Calculated properties

- SrZnAs2O7 (P21/c): r²SCAN phonon thermal conductivity κ_ph in the direction where it is highest, from the Boltzmann equation with r2SCAN at 300 K 2.56 W/mK
- Li₂CeAs₂ (P3̄m1, no. 164): r²SCAN phonon thermal conductivity κ_ph in the direction where it is highest, from the Boltzmann equation with r2SCAN at 300 K 13.87 W/mK
- YScO3 (Pnma): r²SCAN phonon thermal conductivity κ_ph in the direction where it is highest, from the Boltzmann equation with r2SCAN at 300 K 3.59 W/mK
- Cu₂GaAlSe₄ (I4̄, no. 82): r²SCAN+rVV10 phonon thermal conductivity κ_ph in the direction where it is highest, from the Boltzmann equation with r2SCAN at 300 K 7.58 W/mK